Simulation summary

GGA-PBEsol predicts that AlInS₅SeZn₃ (R3) has a transverse elastic wave velocity in the polycrystal of 2.504 km s⁻¹ and an elastic-constant Debye temperature TD of 298.6 K. HISS predicts that SrSc2O4 (Ama2) (+0.5% biaxial strain in the (010) plane) has a theoretical Eg (direct) of 5.823 eV. vdW-DF-C09 gives Ba3CaS4 (Cmmm) a cell volume per atom of 30 Å³/atom. WC predicts that AgIn₂Pt (P4/mmm) (remark: doubtful: it relaxed to a cell whose proportions differ from the given one's by over 8%) has a ΔHf of -0.2 eV atom⁻¹. HSE gives Al₂LiSc₃ (P4/mmm) (remark: without LO-TO splitting) an ω_max(Γ) of 349 1/cm. r2SCAN+rVV10 predicts that AgInMnTe₃ (P1) (-3% (100) biaxial strain) has a net magnetic moment μ of 0.0 μB per atom. HSE predicts that Ag₂Cu₂In (Cm) has a near-Fermi-level density of states (DOS, window half-width ≈ 0.4 eV) of 0.237 states/eV per atom and a max. Γ phonon freq. (computed cell) of 170.5 1/cm. r²SCAN gives ordered In₀.₁₂₅Ga₀.₃₇₅Al₀.₅Sb (R3m) a ΔHf of -0.2 eV atom⁻¹. BEEF-vdW gives RbTcF6 (Fm-3m) (+3% biaxial strain in the (110) plane) a strain energy per atom of 1.581 meV/atom and an average in-plane stress (tensile positive) of 0.435 GPa. PET-OMat-S (machine-learned potential) gives In4PAsSb2 (Pmm2) a VRH shear modulus G of 21.53 GPa, an aggregate Young's modulus Y (VRH) of 55.35 GPa, an isotropic Poisson ratio (VRH) of 0.286, a Vickers hardness HV from an empirical formula of 3.250 GPa, a polycrystalline longitudinal sound velocity of 3.704 km s⁻¹ and a transverse elastic wave velocity in the polycrystal of 2.029 km s⁻¹. PET-MAD-S 1.6 (machine-learned potential) predicts that GeLi₃Rh₆Si₂ (Immm) has a VRH shear modulus G of 107.9 GPa, an aggregate Young's modulus Y (VRH) of 269.4 GPa, a max. Γ phonon freq. (computed cell) of 504.3 1/cm, an alloy formation enthalpy from the Fm3̄m parent compounds LiRh₂Ge and LiRh₂Si of 1.961 meV/atom, an isotropic Poisson ratio (VRH) of 0.248 and a polycrystalline longitudinal sound velocity of 6.050 km s⁻¹. WC predicts that D022 Pd₃V (I4/mmm) has a net magnetic moment μ of 0.1 μB per atom.